Calculated properties

formula & space group & system & functional & remark & calculated band gap [eV] \\
\hline
Bi3AlS6 & R3m & on the lattice of Bi3AlSe6 & rVV10 & - & 0.85 \\
Bi2S2Te & I4/mmm, tetragonal & - & DFT (LDA) & - & 0.00 \\
AsSeI & P3m1, trigonal & - & r²SCAN0 & - & 2.38 \\
Hf2SSe2Te & P3m1, trigonal & uniaxial [11-20] strain of +1.5%, laterally clamped & rVV10 & - & 0.00 \\
VMoWS4 & Cm, monoclinic & - & DFT-PBEsol & not the ground state & 0.00 \\
Ge2N2O & Cmc21, orthorhombic & uniaxially strained by -1% along [010] & HISS & - & 5.41 \\
SrAgBi & P63mc & - & vdW-DF-cx+U & - & 0.00 \\
La2YF3Br6 & C2/m, monoclinic & - & DD-r²SCANH & - & 6.29 \\
NaAgLiSb & P63mc, hexagonal & (0001) biaxial strain, ε = -1% & PBEsol0 & - & 0.99 \\
CdHgMg4S6 & P3m1, trigonal & - & DFT-PBEsol & - & 1.14 \\
LaZrSbO6 & P312, trigonal & - & DD-r²SCANH & - & 6.22 \\
SrZrN2 & P4/nmm, tetragonal & - & DFT-HSE06 & - & 2.31 \\